Calculated properties

r2SCAN+U run on CuRuTaO6 (space group Pc) finished: main component V_zz of the EFG tensor at Cu = 23.4 ×10²¹ V/m², quadrupole asymmetry parameter for copper = 0.02, magnitude of C_Q(Cu) = 125 MHz, highest-frequency Cu NQR line = 62.3 MHz, main component V_zz of the EFG tensor at Ru = -3.12 ×10²¹ V/m², quadrupole asymmetry parameter for ruthenium = 0.26
r2SCAN+rVV10 run on MgI2·8H2O (space group Cmce) finished: main component V_zz of the EFG tensor at Mg = -0.73 ×10²¹ V/m², quadrupole asymmetry parameter for magnesium = 0.71, magnitude of C_Q(Mg) = 3.53 MHz, highest-frequency Mg NQR line = 0.980 MHz, main component V_zz of the EFG tensor at I = 7.28 ×10²¹ V/m², quadrupole asymmetry parameter for iodine = 0.02
r2SCAN+SOC run on Cs3BaSr2Br9 (space group P-3m1) finished: spin splitting of the valence band = 0.00 meV, VB spin-splitting coefficient α = 0.00 eV Å, conduction-band spin splitting = 0.00 meV, spin-splitting strength α in the conduction band = 0.00 eV Å
r²SCAN run on Er(HSO4)3 (space group P21/c) finished: effective electron mass at 11° to the a direction = 1.3 mₑ, effective mass of electrons along the crystallographic b axis = 2.8 mₑ, electron effective mass at 11° from c* = 3.5 mₑ
r²SCAN run on La2FeSi3 (space group Fmmm) finished: bulk modulus B_0 = 89 GPa
r²SCAN run on Mo4Cr5 (space group I4/mmm) finished: g(E_F) = 0.27 per eV per atom
r2SCAN+rVV10 run on Ba2CaYTe4 (space group P2/m) finished: bulk modulus B_0 = 42 GPa
r²SCAN run on La3Ni4Ge2Si2 (space group Immm) finished: bulk modulus B_0 = 106 GPa